First-principles data

Cu(acac)2 adsorbed on Al-terminated θ-CuAl2(001) (acac: acetylacetonate) was studied in RPBE//rev-vdW-DF2 (remark: the same calculation in rev-vdW-DF2 missed its lab check on binding energies; a bond is so stretched that an adsorbate may be little more than its pieces), where its ΔG of adsorption at 200 °C and a pressure of 10 Pa, harmonic adsorbate model equals -0.57 eV, its ΔG of adsorption at 300 °C and a pressure of 10 Pa, harmonic adsorbate model equals -0.25 eV and its ΔG of adsorption at 400 °C and a pressure of 10 Pa, harmonic adsorbate model equals 0.07 eV.

SrMgIn₃ in No. 119 (r2SCAN structure) was studied in GGA-PBEsol, where its Fermi velocity averaged over the Fermi surface equals 8.73 ×10⁵ m/s.

The etch step (*Ge)SiCl3 + HCl(g) → *GeH + SiCl4(g) (HCl breaking the last Si-Ge back bond; once the site has reacted with 2 Cl2; Ge in place of two of the site's Si neighbours) on mono-Cl-terminated Si(100)-(2×1) (one Cl bonded to each dimer atom) (1.18 nm² cell) was studied in transition-state theory on r2SCAN+rVV10 (remark: this method missed its lab check on barriers; a higher saddle may lie on the way; a lower path may exist; includes the strain of a crowded layer; other bonds change too), where its log10 of the rate per vacant site in s⁻¹ for barrier crossing from the gas phase, 1 Torr and 25 °C equals -3.1, its log10 of the rate per vacant site in s⁻¹ for barrier crossing from the gas phase, 1 Torr and 250 °C equals -0.4 and its log10 of the rate per vacant site in s⁻¹ for barrier crossing from the gas phase, 1 Torr and 600 °C equals 1.2.

Within ωB97X-D3(BJ), the formation of NbF₄ and CH₃F from NbF₅ and CH₃ via gas-phase abstraction is found to have a Hirshfeld atomic charge of niobium in product 1 of 1.03 e, a r_C–F (new bond in product 2) of 1.39 Å, a C–F Mayer bond order in the second product (new bond) of 0.86 and a Hirshfeld charge at the C center of the second product of -0.01 e.

The V_O defect in rutile stannic oxide in No. 136 (charge +1, spin 1/2, about C2v symmetry, nucleus: Sn with 6 O at 2.05 to 2.12 Å, 3.71 Å from the atom with the most spin) was studied in PBEsol on HSE06 geometries, where its spin-up minus spin-down electron count in the atom's Voronoi cell equals 0.014 electrons.

CH₂C(O)CC(C)O* → CH₂C(C)O* + CCO* on Mo(110) was studied in r2SCAN+rVV10//rev-vdW-DF2 (remark: not checked against measurements), where its ΔE of reaction with adsorbates at infinite separation equals -0.35 eV.

S substituting for Si at the metastable form of the coincidence interface of C54 TiSi2(001) with N-terminated wurtzite AlN(000-1) (substituting for Si 3.2 Å from the interface plane, one solute atom per 0.79 nm², matched at 4:9 surface cells, rotated by 0.1°, AlN strained by 2.5% and 1.9%, with a the shortest axis and c the longest) was studied in r²SCAN (remark: not checked against measurements; an idealized interface, with no sites tried inside the AlN; the clean interface may be only metastable), where its segregation energy relative to a substitutional site in bulk TiSi₂ (negative = favorable segregation) equals -0.56 eV.

an unsupported (100) nanosheet comprising 3 cationic layers of m-Hf₀.₅Zr₀.₅O₂ (P21/c) (Hf and Zr in alternate planes, bare) was studied in one-shot HSE06 on r2SCAN+rVV10 orbitals and geometries (remark: not checked against measurements; it may have no barrier to the lower form; only metastable), where its surface energy (mean of both faces) equals 2.07 J m⁻² and its ΔE_tot w.r.t. the bulk P21/c phase equals 1182.7 meV per cation.

A C atom (bonded to 3 H and N; one of 8 alike) of intact adsorbed Zr(NMe2)4 on bare RuAl (110) substrate (coverage 1.00 per nm²) was studied in r2SCAN+rVV10, where its minimum bond distance r_min(C–H) equals 1.09 Å, its length of the longest carbon–hydrogen bond equals 1.10 Å, its bond length d(C-N) equals 1.47 Å and its height h above the top non-H atom of the adsorbate-free slab equals 2.9 Å.

Within scalar-relativistic PBE0, an isolated pair of neutral O and Ga atoms (lowest electronic state found, head-on collision, by centre-of-mass energy) (remark: not checked against measurements) is found to have a turning-point distance for a collision energy of 1000 eV of 0.3937 Å and a turning-point distance for a collision energy of 3000 eV of 0.2505 Å.

Within RPBE on rescaled PBEsol geometries, a substrate-free layer, 1.2 nm thick, parallel to the (111) plane of cobalt metal (Co) in No. 225 (6 atomic layers, 300 K, current along [10-1]) (remark: not checked against measurements) is found to have a ballistic electrical conductance per unit width with a rigid -0.2 eV shift of the Fermi level of 19.9 G₀/nm, a ballistic electrical conductance per unit width with a rigid -0.1 eV shift of the Fermi level of 18.3 G₀/nm, a ballistic electrical conductance per unit width with a rigid +0.1 eV shift of the Fermi level of 20.0 G₀/nm and a ballistic electrical conductance per unit width with a rigid +0.2 eV shift of the Fermi level of 21.3 G₀/nm.

Within DD-PBE0 on r2SCAN+rVV10 geometries, rutile-structured TiO₂ with Ti-site co-substitution of 4 Ga and 4 Sb per 8-f.u. supercell (lowest arrangement found, stress-free, space group P-421m) (remark: not checked against measurements) is found to have a calculated band gap of 3.46 eV.

Within r²SCAN, an O atom (bonded to 2 In, 1 Ga and 1 Zn at 2.03 to 2.19 Å) in amorphous In-Ga-Zn oxide (In:Ga:Zn = 1:1:2) (defect-free, quenched sample 3) (remark: such values missed their lab check; a learned potential made the glass) is found to have a ¹⁷O quadrupolar coupling constant C_Q of 3.26 MHz and a ηQ of 0.50.

The Niᵢ defect in wurtzite aluminium nitride (charge +2, 2 unpaired electrons) was studied in r²SCAN, where its on-site IFC of Ni (softest axis) equals 13.2 eV/Å², its Ni self-force constant in the principal direction of intermediate stiffness equals 20.8 eV/Å² and its largest eigenvalue of the on-site force-constant matrix of Ni equals 20.8 eV/Å².

an O vacancy near the interface of orthorhombic Hf0.5Zr0.5O2(100) on amorphous SiO2 (0.6 Å into the amorphous SiO2 from interface 1, total charge +1, reaction: H in the O vacancy → the vacancy + H on a nearby anion) was studied in HISS (remark: one path at one site in one model; not checked against measurements), where its forward reaction barrier equals 2.51 eV, its Ea,rev equals 0.44 eV and its ΔE = E_final − E_initial equals 2.07 eV.

Within HSE, O-site N in amorphous In-Ga mixed oxide ([In]:[Ga] = 2:1) (at an O site originally bonded to Ga at 1.90 Å, In at 2.14 Å, In at 2.20 Å, In at 2.43 Å) (remark: a learned potential made the glass; not checked against measurements, and a related check on crystals missed; one site in one model) is found to have a (1-/1+) transition level above the valence band of 1.86 eV.

Within GGA-PBEsol, Pd-alloyed Cu(111), with a top-layer Pd fraction of 0.25 (remark: the added element's arrangement is assumed) is found to have a work function Φ of 5.03 eV.

The 14 non-hydroxyl O atoms (those within 4 Å of the defect) at interstitial H (charge +1; as a hydroxyl; nearest metals Zn at 2.2 Å, In at 2.5 Å, In at 2.6 Å, In at 2.7 Å and In at 2.9 Å) in a-In–Ga–Zn–O with cation ratio In:Ga:Zn = 10:1:1 was studied in r²SCAN (remark: not checked against measurements; a learned potential made the glass; without the cell's charged background, about 0.2 eV higher per unit of positive charge), where its average O 1s XPS binding-energy shift (initial-state approximation, referenced to the same atoms without the defect) equals 0.08 eV.

the decomposition of adsorbed BOC(CH₃)(CHC(CH₃)(O)) to adsorbed acetylacetonate and adsorbed atomic boron on the (10-15) surface of ruthenium (acac: acetylacetonate) was studied in rev-vdW-DF2 (remark: not checked against measurements), where its ΔE of reaction with adsorbates at infinite separation equals 0.06 eV.

The reaction Hf(OtBu)4 → Hf(OtBu)3* + OtBu* (Hf(OtBu)4 = tetrakis(tert-butoxo)hafnium) on amorphous MoO₃, OH coverage 4.1 nm⁻² (native MoOx model) (1.46 nm² cell, gas at 10 Pa) was studied in transition-state theory on r2SCAN+rVV10 (remark: this method missed its lab check on sticking probabilities; crowded by its periodic images; from a constrained structure, not a true saddle; one patch of a glass that a learned potential made; the product can fall back, so it assumes a further step that takes 1 s; with estimated vibrations), where its log10 of net reaction events per site per second at 150 °C, disregarding competing reactions equals 3.7, its log10 of net reaction events per site per second at 250 °C, disregarding competing reactions equals -0.2, its log10 of net reaction events per site per second at 350 °C, disregarding competing reactions equals -3.0 and its log10 of net reaction events per site per second at 450 °C, disregarding competing reactions equals -5.0.

a bilayer of MoSSe (S-Mo-Se from the bottom) on MoSe2 in AbA CaC stacking (sites lettered from the bottom, anions in capitals, strained to a common lattice) was studied in optB86b-vdW (remark: not checked against measurements), where its electrostatic potential of the top vacuum region relative to the bottom one equals 687.6 mV, its rigid-layer shear (C) mode frequency equals 17.7 1/cm and its ω_LBM (rigid layers) equals 31.1 1/cm.

A Ga atom (bonded to 4 O; 3.94 Å from the defect) at interstitial H (charge -1; as H on metal; nearest metals Ga at 1.5 Å, Ga at 2.8 Å, Zn at 3.0 Å, Ga at 3.1 Å and Zn at 3.7 Å) in amorphous InGaZnO4 of low density (5.24 g/cm³) was studied in HSE06 on r2SCAN geometries (remark: such values missed their lab check; a learned potential made the glass; usually not the lowest form at this charge), where its gallium-71 quadrupolar coupling C_Q equals 15.0 MHz.

Within r2SCAN-D4//ωB97X-D3(BJ), the gas-phase dissociative electron attachment e⁻ + MoBr2(CO)4 → MoBr(CO)4⁻ + Br (remark: not checked against measurements) is found to have a thermochemical threshold at 0 K of -1.12 eV.

gaseous GeH3(OiPr) (name: isopropoxygermane) was studied in ωB97M-V//ωB97X-D3(BJ) (remark: not checked against measurements), where its vertical ionisation energy (VIE) equals 9.78 eV and its IP_ad equals 9.20 eV.

The reaction B-N + HF → B-F + H-N of one molecule with one B-N bond in a-SiBCN (8 at.% H, Si₂₈B₂₄N₅₄C₈H₁₀ supercell) (at one 1.45 Å bond picked for a low transition state and for a low product, with the attacked B bonded to 3 N, and the leaving N to 1 H and 2 B at angles of 104° and 118° to the bond, with the molecule beside it, before it reacts) was studied in r2SCAN+rVV10 (remark: the glass is a bond-switching model), where its Bader charge on the attacked B atom equals 2.29 e, its AIM charge on the departing nitrogen atom equals -1.99 e, its partial charge (Bader) on the molecule's F equals -0.80 e and its Bader charge of the transferred hydrogen equals 0.73 e.

CHCCH adspecies on the Si-terminated (011) surface of IrSi (cell axes b < a < c) was studied in r2SCAN+rVV10//rev-vdW-DF2 (remark: the same calculation in rev-vdW-DF2 missed its lab check), where its E_f (vs. CH₄(g), H₂(g)) equals 4.43 eV.

Within r2SCAN + Boltzmann transport, Ti3AlC2 in P63/mmc (remark: this method missed its lab check) is found to have an electron-phonon resistivity at 295 K along [100] of 12.1 uOhm cm, an electron-phonon resistivity at 295 K along [001] of 64.0 uOhm cm and a ρph,avg at 295 K (average over directions) of 16.6 uOhm cm.

Within ωB97X-D3(BJ), gaseous Nb(SH)2⁺ (triplet, cation of: bis(sulfanyl)niobium) is found to have a Hirshfeld partial charge on niobium of 0.87 e, a Hirshfeld charge on each SH ligand of 0.06 e, a spin population (Hirshfeld) of the niobium atom of 1.94 and a Hirshfeld spin population on each sulfanyl ligand of 0.03.

An O atom (bonded to 4 In; 3.51 Å from the defect) at interstitial H (charge +1; as a hydroxyl; nearest metals Zn at 2.4 Å, Zn at 2.5 Å, In at 2.6 Å, In at 2.7 Å and In at 2.9 Å) in amorphous In-Zn oxide (In:Zn = 2:1) was studied in HSE06 on r2SCAN geometries (remark: such values missed their lab check; a learned potential made the glass), where its ¹⁷O quadrupolar coupling constant C_Q equals -2.32 MHz.

Within RPBE//r2SCAN+rVV10, the reaction SnCl4(g) + H* → SnCl3* + HCl(g) (exchange with a surface group; the two bonds swap partners) at a surface Ge atom next to Ge on H-passivated Si(001)-(2×1) (2.36 nm² cell) (remark: not checked against measurements; other bonds change too) is found to have an E(separated products) − E(separated reactants) of -0.02 eV, a reaction energy from separated reactants to adsorbed products, before desorption of 0.07 eV and a product desorption energy of -0.09 eV.

gaseous ZnF(NH2) (name: amidofluorozinc) was studied in r2SCAN-D4//ωB97X-D3(BJ) (remark: not checked against measurements), where its vertical ionisation energy (VIE) equals 9.84 eV, its IP_ad equals 9.46 eV, its EA (adiabatic) equals 0.34 eV and its vertical electron detachment energy of the anion equals 1.45 eV.

Within r²SCAN, As on Si's site next to B on Si's site in alpha-quartz SiO2 in P3221 (charge 0, C1 symmetry, local vibrational mode: the 2nd highest of 3, in a phonon gap) (remark: the structure may be metastable in r2SCAN) is found to have a mode kinetic energy fraction on O at 1.73 Å from the defect's B of 0.47, a kinetic energy distribution (KED) fraction for the B atom in the defect of 0.14, a fraction of the mode's kinetic energy on a nearby Si atom of 0.12, a fraction of the mode's kinetic energy on a nearby As atom of 0.11 and a mode kinetic energy fraction on O at 1.42 Å from the defect's B of 0.09.